Simulation summary

Calculations on the fragmentation of the Si(CH3)3(OC(CF3)(CHC(CF3)(O))) adsorbate into surface-bound Si(CH3)2(OC(CF3)(CHC(CF3)(O))) and CH3 species on the copper (111) surface with harmonic transition-state theory on RPBE//rev-vdW-DF2 yield a log10 of the reverse reaction rate per site in s⁻¹ at unit coverages and 300 °C of 2.1 and a log10 of the reaction probability per gas-surface collision at 300 °C of -39.9.